{"compound": "Ag2PbBr4", "space_group": "C2/m", "system": "-0.75% biaxial strain in the (010) plane", "method": "DFT-r2SCAN", "remark": "doubtful: it relaxed to a cell whose proportions differ from the given one's by over 8%", "lowest ω_opt(Γ) (< 0 if imaginary) [1/cm]": 19.53}